First-principles data

a Ge dangling bond (backed by two Si and one Ge) near the interface of SiO2 on relaxed Si0.5Ge0.5(001), 1.4 Å into the Si0.5Ge0.5 from interface 1, total charge 0, reaction: Ge• + H2O → Ge-OH + H / DFT (r2SCAN) (remark: one path at one site in one model; the released atom ends up bonded, not free; not checked against measurements) / energy of reaction (final minus initial state) 0.72 eV
near-interface Ga dangling bond with three N back-bonds at SiO₂ on both polar faces of GaN, 0.7 Å into the GaN from interface 1, the Ga face, (0001), of GaN against SiO2, total charge 0, reaction: among the atoms of Ga• + H2S, a step that breaks Ga-O, Ga-O and S-H and forms Ga-H and Ga-S / LC-ωPBE (remark: one path at one site in one model; not checked against measurements) / energy of reaction (final minus initial state) -1.35 eV
O DB with two Al back bonds near the amorphous Al₂O₃/monolayer MoS₂ interface, 1.6 Å into the amorphous Al2O3 from interface 1, total charge 0, reaction: O-H + H′2 → O-H′ + HH′ / r²SCAN+rVV10 (remark: one path at one site in one model; an end point may not be fully relaxed; the path dips below its start; not checked against measurements) / energy of reaction (final minus initial state) 0.00 eV
a regular O atom near the interface of HfO2 on Si(001), 0.1 Å into the amorphous HfO2 from interface 2, the lower (001) face of Si against HfO2, total charge +1, reaction: H in a bond of the channel → H on the interface's O / hybrid DFT (HSE06) (remark: one path at one site in one model; an end point may not be fully relaxed; the path dips below its end; not checked against measurements) / energy of reaction (final minus initial state) 0.41 eV